DFT results

O2 Pb1 Zn1 (P4mm) by DFT (r2SCAN) => density 7.31 g/cm^3, energy above the convex hull of competing phases 255 meV/atom, E_coh per atom 3.68 eV/atom
Br1 F8 N1 (Cm) by r2SCAN+D4 => density 2.84 g/cm^3, energy above the convex hull of competing phases 7 meV/atom